[ωB97M(2)//PBE0-D3(BJ)] gas-phase reaction SiH3Br → SiH2Br + H (remark: not checked against measurements): enthalpy change for the reaction at 298 K = 382.8 kJ mol⁻¹
[rev-vdW-DF2//PBE0-D3(BJ)] gas-phase reaction CH3CH2OH → C2H4 + H2O (remark: not checked against measurements): enthalpy change for the reaction at 298 K = 53.1 kJ mol⁻¹
[PBE0-D3(BJ)//ωB97X-D3(BJ)] gas-phase ligand exchange between SnCl₄ and AlH(CH₃)₂ to form SnHCl₃ and Al(CH₃)₂Cl (remark: not checked against measurements): molar reaction enthalpy Δ_rH at T = 298 K = -103.8 kJ mol⁻¹
[ωB97M-V//ωB97X-D3(BJ)] gas-phase reaction Al(CH3CH(CH3)O)(CH3)2 + cyclo[OSiH2OSiH2] → Al(OSiH2OSiH2CH3)(CH3CH(CH3)O)(CH3), second reactant: a molecular model of a siloxane ring of two Si; surface modeled: silica (remark: not checked against measurements; the new group bends back onto the metal, which a surface may not allow): molar reaction enthalpy Δ_rH at T = 298 K = -194.5 kJ mol⁻¹, Gibbs free energy of reaction at 100 °C and 1 bar = -126.3 kJ mol⁻¹, Gibbs free energy of reaction at 200 °C and 1 bar = -107.6 kJ mol⁻¹, Gibbs free energy of reaction at 300 °C and 1 bar = -88.9 kJ mol⁻¹, Gibbs free energy of reaction at 400 °C and 1 bar = -70.2 kJ mol⁻¹